At the GGA-PBE level, NbCuKN2 (No. 115) shows an average DOS within approximately ±0.2 eV of the Fermi level of 0.556 states/eV per atom. At the GGA-PBEsol level, InScN2 (No. 123) (+1.2% [110] uniaxial strain) shows a volume per atom of 12.0 A^3/atom. According to PET-OMat-S (machine-learned potential), LiSbSe2 (No. 67) has a VRH shear modulus G of 25.17 GPa, a polycrystalline Young's modulus (Hill) of 64.00 GPa, a maximum zone-centre phonon frequency ω_max of the modelled cell of 236.5 cm^-1, a relative energy vs. I41/amd ordering of 3.721 meV atom⁻¹, a ν (Hill average) of 0.271 and a longitudinal wave speed c_L in a polycrystal of 3.979 km/s. At the r²SCAN level, VLi4CO6 (No. 5) shows a theoretical band-gap energy of 1.09 eV. At the RPBE level, Sn2Fe5VGe2 (No. 8) (remark: doubtful: it includes the strain energy of another functional's geometry) shows a formation energy from the elements of -0.02 eV per atom. According to r²SCAN, an isolated sheet of BiScSb2S6 has an electron effective mass m* of 0.29 m₀. At the GGA-PBEsol level, Cu4Zn4AsP3 (P-43m) shows an average DOS within approximately ±0.4 eV of the Fermi level of 0.092 states/eV per atom. According to WC, ZnMn (No. 221) (+2% equibiaxial strain in (110), other strain components zero) has a net spin moment of 1.46 μB per atom.